DFT results

ordered W0.5Mo0.5O3 (space group Pmc21) by LAK => hole mass (harmonic mean over directions) 1.708 m_e
CsRbTeBr6 (space group F-43m) by GGA-PBE => hole mass (harmonic mean over directions) 1.968 m_e, shear modulus (Hill average) 4.38 GPa, Young's modulus (Hill average) 11.18 GPa, highest zone-centre vibration of the computed cell 184.8 cm⁻¹, energy of mixing from Rb2TeBr6 and Cs2TeBr6 in the Fm-3m structure 0.951 meV/atom, Poisson's ratio (Hill average) 0.276
monoclinic gallium monotelluride, freestanding sheet, 1L nanosheet by r2SCAN+D3(BJ) => hole mass (harmonic mean over directions) 0.345 m_e
I-Cu2WS4 (space group I-42m), sheet, 2 layers by PBE+D3(BJ) => hole mass (harmonic mean over directions) 0.756 m_e
BiSbI6 (space group R3), freestanding sheet, thickness of 2 layers by revPBE+D3 => hole mass (harmonic mean over directions) 2.707 m_e
zinc-blende cadmium monosulfide (space group F-43m) by r²SCAN => hole mass (harmonic mean over directions) 0.348 m_e, shear modulus (Hill average) 16.95 GPa, Young's modulus (Hill average) 46.53 GPa, elastic constant C11 72.89 GPa, elastic constant C12 54.88 GPa, elastic constant C44 25.84 GPa; vs experimental value: CdS (P63mc): Young's modulus = 42 GPa; CdS (hexagonal, P63mc): shear modulus = 15 GPa (293 K, polycrystal average from single-crystal data); CdS (wurtzite, P63mc): hole mass = 0.8 m_e
PbF4 (space group I4/mmm), sheet, 3 layers by PBE+D3 (remark: doubtful) => hole mass (harmonic mean over directions) 6.165 m_e
ordered Na0.5Li1.5S3 (space group Cm) by GGA-PBEsol => hole mass (harmonic mean over directions) 1.463 m_e
MgZnGe2O6 (space group C2/c) by PBE+D3(BJ) (remark: doubtful) => hole mass (harmonic mean over directions) 2.611 m_e
ordered InSe0.5S0.5 (space group R3m) by PBE+D3(BJ) => hole mass (harmonic mean over directions) 0.172 m_e
Mg6AsP2Br3 (space group R32) by TPSS => hole mass (harmonic mean over directions) 0.596 m_e, energy of mixing from Mg2PBr and Mg2AsBr in the P-6m2 structure -1.026 meV/atom
BiSbSeTe2 (space group Pm), sheet, 2 layers by rev-vdW-DF2 (remark: doubtful) => hole mass (harmonic mean over directions) 0.647 m_e